Simulation summary

Pd<sub>6</sub>NiAu (P4/mmm, no. 123), spins alternating (110) planes / PBEsol / near-Fermi-level density of states (DOS, window half-width ≈ 0.4 eV): 1.572 states/eV per atom / maximum atom-resolved spin moment: 0.760 μB / energy with respect to the ferromagnetically initialized state: 41.92 meV per Ni atom
CoN (P-6m2) / LDA / near-Fermi-level density of states (DOS, window half-width ≈ 0.2 eV): 1.185 states/eV per atom / mean carrier speed at the Fermi energy: 2.223 10⁵ m/s